Simulation summary

Within HSE, interstitial H near the interface of Si3N4 on the polar faces of Al0.25Ga0.75N (5.4 Å into the amorphous Si3N4 from interface 2, the N face, (000-1), of Al0.25Ga0.75N against Si3N4, bonded to 1 N at charge +1, bonded to 1 Si at charge -1) (remark: one site in one model; not converged with the cell's size; this method missed its lab check) is found to have a +1/-1 trap level above the Al₀.₂₅Ga₀.₇₅N valence band edge of 3.36 eV, a trap depth below the Al₀.₂₅Ga₀.₇₅N conduction band edge, +1/-1 transition of 0.36 eV, an ε(+1/-1) − E_VBM, a-Si₃N₄ of 2.66 eV and an Ec − E(+1/-1), amorphous Si₃N₄ of 1.78 eV.